* orthorhombic Fe14CoSi (Cmmm): r²SCAN largest local moment 2.80 Bohr magnetons, saturation magnetic polarisation Js 2.40 T, spin polarization ratio at the Fermi energy (absolute value) 42 %, ferromagnetic stabilization energy relative to the lowest competing magnetic order 98 meV per magnetic atom
* tetragonal Fe4Ir (I4/m): r²SCAN+rVV10 largest local moment 2.93 Bohr magnetons, saturation magnetic polarisation Js 2.26 T, spin polarization ratio at the Fermi energy (absolute value) 12 %, ferromagnetic stabilization energy relative to the lowest competing magnetic order 216 meV per magnetic atom
* tetragonal TmCr4Al8 (I4/mmm): r²SCAN (remark: 4f moments left out) largest local moment 2.86 Bohr magnetons, saturation magnetic polarisation Js 0.00 T, spin polarization ratio at the Fermi energy (absolute value) 0.00 %, ferromagnetic stabilization energy relative to the lowest competing magnetic order -404 meV per magnetic atom
* Ba3Nb4O12 (Im-3m): HSE06 largest local moment 0.08 Bohr magnetons, saturation magnetic polarisation Js 0.03 T
* CsCl-type LaCd (Pm-3m): r²SCAN largest local moment 0.21 Bohr magnetons, saturation magnetic polarisation Js 0.09 T, spin polarization ratio at the Fermi energy (absolute value) 32 %, ferromagnetic stabilization energy relative to the lowest competing magnetic order 7 meV per magnetic atom
* orthorhombic YCoNi (Imma): r²SCAN largest local moment 1.57 Bohr magnetons, saturation magnetic polarisation Js 0.00 T, spin polarization ratio at the Fermi energy (absolute value) 0.00 %, ferromagnetic stabilization energy relative to the lowest competing magnetic order -5 meV per magnetic atom
* tetragonal CrTi4N5 (I4/m): r²SCAN largest local moment 2.24 Bohr magnetons, saturation magnetic polarisation Js 0.00 T, spin polarization ratio at the Fermi energy (absolute value) 0.00 %, ferromagnetic stabilization energy relative to the lowest competing magnetic order -20 meV per magnetic atom
* rhombohedral Ce6VO12 (R-3): r²SCAN largest local moment 1.54 Bohr magnetons, saturation magnetic polarisation Js 0.21 T, ferromagnetic stabilization energy relative to the lowest competing magnetic order 78 meV per magnetic atom
* cubic LiCu4FeO8 (F-43m): r²SCAN+U largest local moment 3.72 Bohr magnetons, saturation magnetic polarisation Js 0.25 T, ferromagnetic stabilization energy relative to the lowest competing magnetic order -115 meV per magnetic atom
* orthorhombic Mg2VO3 (Immm): r²SCAN+U largest local moment 2.18 Bohr magnetons, saturation magnetic polarisation Js 0.00 T, ferromagnetic stabilization energy relative to the lowest competing magnetic order -173 meV per magnetic atom
* monoclinic Ba2CuTeO6 (C2/m): r²SCAN+U largest local moment 0.69 Bohr magnetons, saturation magnetic polarisation Js 0.00 T, ferromagnetic stabilization energy relative to the lowest competing magnetic order -12 meV per magnetic atom
* tetragonal Ca3Ni2O6 (I4/mmm): r²SCAN largest local moment 0.78 Bohr magnetons, saturation magnetic polarisation Js 0.00 T, spin polarization ratio at the Fermi energy (absolute value) 0.00 %, ferromagnetic stabilization energy relative to the lowest competing magnetic order -11 meV per magnetic atom
* rhombohedral Cs6VF12 (R-3): r²SCAN (remark: the magnetic order is undecided) largest local moment 0.15 Bohr magnetons, saturation magnetic polarisation Js 0.02 T, spin polarization ratio at the Fermi energy (absolute value) 100 %, ferromagnetic stabilization energy relative to the lowest competing magnetic order 0.0 meV per magnetic atom
* orthorhombic MnIn2F6 (Imma): HSE06+D3 largest local moment 4.25 Bohr magnetons, saturation magnetic polarisation Js 0.00 T, ferromagnetic stabilization energy relative to the lowest competing magnetic order -7 meV per magnetic atom
* orthorhombic La2AlTe (Cmcm): r²SCAN+rVV10 (remark: the magnetic order is undecided) largest local moment 0.06 Bohr magnetons, saturation magnetic polarisation Js 0.02 T, spin polarization ratio at the Fermi energy (absolute value) 13 %
* tetragonal Ba9In4 (I4/m): r²SCAN (remark: the magnetic order is undecided) largest local moment 0.08 Bohr magnetons, saturation magnetic polarisation Js 0.00 T, spin polarization ratio at the Fermi energy (absolute value) 11 %
* monoclinic Ca2MnTaO6 (P21/m): r²SCAN largest local moment 3.30 Bohr magnetons, saturation magnetic polarisation Js 0.00 T, ferromagnetic stabilization energy relative to the lowest competing magnetic order -5 meV per magnetic atom
* GdPt2In7 (I4/mmm): r²SCAN largest local moment 7.18 Bohr magnetons, saturation magnetic polarisation Js 0.00 T, spin polarization ratio at the Fermi energy (absolute value) 0.00 %, ferromagnetic stabilization energy relative to the lowest competing magnetic order -14 meV per magnetic atom
* φ-Mn3Al10: r²SCAN largest local moment 2.35 Bohr magnetons, saturation magnetic polarisation Js 0.00 T, spin polarization ratio at the Fermi energy (absolute value) 0.00 %, ferromagnetic stabilization energy relative to the lowest competing magnetic order -35 meV per magnetic atom
* trigonal Sc2NH (P3m1): r²SCAN+rVV10 (remark: the magnetic order is undecided) largest local moment 0.13 Bohr magnetons, saturation magnetic polarisation Js 0.16 T, spin polarization ratio at the Fermi energy (absolute value) 12 %
* tetragonal Hf2AsO2 (I4/mmm): r²SCAN largest local moment 0.11 Bohr magnetons, saturation magnetic polarisation Js 0.00 T, spin polarization ratio at the Fermi energy (absolute value) 0.00 %, ferromagnetic stabilization energy relative to the lowest competing magnetic order -10 meV per magnetic atom
* orthorhombic Cu4O(PO4)2 (Pnma): r²SCAN+U (remark: the magnetic order is undecided) largest local moment 0.73 Bohr magnetons, saturation magnetic polarisation Js 0.07 T, ferromagnetic stabilization energy relative to the lowest competing magnetic order -9 meV per magnetic atom
* ScNbSi (Pnma): r²SCAN (remark: the magnetic order is undecided) largest local moment 0.18 Bohr magnetons, saturation magnetic polarisation Js 0.12 T, spin polarization ratio at the Fermi energy (absolute value) 16 %, ferromagnetic stabilization energy relative to the lowest competing magnetic order 0.0 meV per magnetic atom
* tetragonal FePd8 (I4/mmm): r²SCAN largest local moment 3.60 Bohr magnetons, saturation magnetic polarisation Js 0.56 T, ferromagnetic stabilization energy relative to the lowest competing magnetic order 108 meV per magnetic atom